Computed values

derived from the Bethe-Salpeter equation (on r²SCAN's bands, from G0W0's gap), with any spin-orbit correction run on karrooite (MgTi2O5) [Cmcm] finished: spin-orbit-corrected transition energy of the lowest dipole-allowed exciton = 4.47 eV
derived from HSE06, and from the Bethe-Salpeter equation (on r²SCAN's bands, from G0W0's gap), with any spin-orbit correction run on Hf3SiO8 [P-43m] finished: spin-orbit-corrected transition energy of the lowest dipole-allowed exciton = 5.84 eV